First-principles data

| compound | system | method | mean bond length from Co to the ligand's alcohol O [Å] | mean bond length from Co to the ligand's carboxyl O [Å] | mean bond length from Co to water [Å] | number of hydrogen bonds donated to the outer waters | number of hydrogen bonds accepted from the outer waters |
|---|---|---|---|---|---|---|---|
| [Co(C6H5O7)(H2O)3](aq) | octahedral, singlet, ligand bound by 1 alcohol O and 2 carboxyl O, protonated at carboxyl O; ligand, in any protonation state: citrate | B3LYP-D4/C-PCM with 12 explicit outer waters | 1.866 | 1.882 | 1.945 | 6 | 6 |